Computed values

- HgCd2S2Se in I4mm: MACE-MPA-0 (machine-learned potential) bulk modulus K 64 GPa